First-principles data

Zr2MoN3 in Cmcm by r2SCAN -> density 7.86 g/cm³, energy above competing phases 94 meV/atom, cohesive energy 6.64 eV/atom, states at Fermi level 0.30 per eV per atom
anti-CdI2-type Ti2O in P-3m1 by r2SCAN -> density 5.11 g/cm³, energy above competing phases 6 meV/atom, cohesive energy 6.05 eV/atom, states at Fermi level 0.31 per eV per atom; vs experiment: density = 5 g/cm³ (hexagonal, X-ray density)
Cu3FeGaRh3O9 in P3m1 by r²SCAN+U -> largest atomic moment 4.03 μB, lead of parallel spins over the best other order -8 meV per magnetic atom
FeCoGe2 in Cmmm by r2SCAN -> largest atomic moment 2.03 μB, magnetisation 0.29 T, size of the spin polarisation at Fermi level 24 %, lead of parallel spins over the best other order -16.2 meV per magnetic atom
SnPO3Cl3 in C2/m, (10-1) facet by r2SCAN -> surface energy 0.07 J/m2
Fe4CoB3 in I4/mcm, double counting: fixed, bands: r2scan, kelvin: 600 by r²SCAN+DMFT at 600 K with a fixed double counting, paramagnetic -> paramagnet's gap by DMFT 0.0 eV
SrCu3O4 in Pmmm by r²SCAN+U -> energy of formation -1.35 eV/atom
ordered RhAs0.8P0.2 in P2_1/c by r²SCAN+rVV10 -> density 9.28 g/cm³, energy above competing phases 79 meV/atom, cohesive energy 5.06 eV/atom, states at Fermi level 0.42 per eV per atom
Ti4MnInGaAl in Pmmm, (101) surface by r2SCAN -> surface energy 1.74 J/m2
Co13Pd4B2 in Cmmm, double counting: fixed, bands: pbesol, kelvin: 600 by PBEsol+DMFT at 600 K with a fixed double counting -> magnetic ions' share of the states at the poorer edge of the gap by DMFT, taken as 0 if there is no gap or a wide band sets it 0.00 %, mean lasting moment of the Co atoms by DMFT 1.26 μB
TaO2(NO3) in I4/m by r²SCAN+rVV10 -> calculated least direct gap 3.74 eV
MnCoAl2 in R-3m by r2SCAN (remark: the magnetic order is undecided) -> net moment 0.35 μB/atom
Lu2BeO4 in C2/m by r2SCAN -> energy of formation -3.40 eV/atom
Nb2NiAl3 in P6_3/mmc by r2SCAN -> bulk modulus 169 GPa
Y8MnFe4Sc3O24 in Cc by HSE06 -> calculated least direct gap 2.94 eV, calculated band gap with spin-orbit coupling 2.90 eV, density 5.41 g/cm³, energy above competing phases 32 meV/atom
Sr3Sn2S7 in Pbam by r²SCAN+rVV10 -> calculated band gap 0.75 eV